Calculated properties

With rev-vdW-DF2, we obtain for MoCl₂ on the Mo/Si-terminated (110) surface of tetragonal MoSi₂ a shortest bond from adsorbate Mo to surface Si of 2.35 Å, a shortest bond from adsorbate Mo to surface Mo of 2.96 Å, a shortest bond from adsorbate Cl to surface Mo of 2.56 Å and a Mo-Cl bond length within the adsorbate of 2.38 Å.